Computed values

compound & space group & case & functional & remark & result \\
\hline
Nb2 Se7 Te1 Zr2 & Pm, #6 & - & vdW-DF & - & calculated energy gap 0.00 eV \\
Al1 C2 Ge1 Mo4 & P6̄m2, #187 & - & optB88-vdW & - & density of electronic states g(E) within roughly 0.2 eV on either side of the Fermi level 0.573 states/eV per atom \\
Cd3 Mg3 S1 Se5 & P3m1, #156 & - & HSE12s & - & calculated energy gap 2.15 eV \\
Ba3In2Bi4 & C2/m & - & DFT-PBEsol & - & volume per atom 37.2 A^3/atom \\
Ce1 Ni1 Si1 & I4₁md, #109 & - & MACE-MPA-0 (machine-learned potential) & - & ΔHf -0.74 eV atom⁻¹ \\
Co3 Ni1 Pd4 & Pmm2, #25 & - & PET-OMat-S (machine-learned potential) & - & lowest zone-center optical phonon frequency (negative if imaginary) 48.14 cm⁻¹ \\
Ag1 Al2 Cu1 S4 & I4̄2m, #121 & - & WC & - & calculated lowest direct bandgap 1.263 eV \\
Au1 In2 Ni2 Sn1 & Cmmm, #65 & - & DFT-PBEsol & - & volume per atom 18.4 A^3/atom \\
RbLi2CrO4 & I-42m & spins alternating (110) planes & DFT-PBEsol & - & largest single-site spin moment (m_max) 0.733 Bohr magnetons; ΔE vs. ferromagnetic start 0.97 meV per Cr atom \\
ordered CdSe₀.₁₂₅Te₀.₈₇₅ & Pmm2, #25 & cell parameters taken from Hg₈SeTe₇ & DFT (LDA) & - & orientationally averaged effective hole mass (harmonic average) 0.097 m₀ \\
Cu3 Ir1 & C2/m, #12 & - & SevenNet-0 (machine-learned potential) & - & ΔHf 0.07 eV atom⁻¹ \\
CuInSe2 & R-3m & - & SevenNet-l3i5 (machine-learned potential) & - & C11 81.68 GPa; C12 62.63 GPa; C13 49.06 GPa; C33 94.87 GPa; C44 8.73 GPa \\
As6 Cu4 N12 O1 & I4̄3m, #217 & under an applied pressure of 12 GPa & MS1 & doubtful: the average over energy may be far from the value at the Fermi level itself, and can even change the other way & density of electronic states g(E) within roughly 0.4 eV on either side of the Fermi level 0.393 states/eV per atom; spin polarisation of the electronic states near the Fermi level -73.77 % \\
Al4 Co1 Ru5 & P4/mmm, #123 & - & PET-OMat-S (machine-learned potential) & - & shear modulus (VRH average) 94.30 GPa; VRH-averaged elastic modulus E 243.7 GPa; C11 277.1 GPa; C12 151.9 GPa; C13 159.2 GPa; C33 265.4 GPa \\
Cr2 Cu1 Ru3 & P4/mmm, #123 & - & DFT-PBEsol & - & density 10.42 g/cm^3; avg. NN distance rNN 2.546 angstrom; lattice parameter a 2.651 angstrom; lattice constant c 10.67 angstrom; ⟨d⟩ from the Ru site to its 12 NNs 2.607 angstrom \\
Re3Pt & Pm-3m & - & DFT-PBEsol & - & density 21.56 g/cm^3; avg. NN distance rNN 2.738 angstrom; lattice parameter a 3.872 angstrom; ⟨d⟩ from the Re site to its 12 NNs 2.738 angstrom \\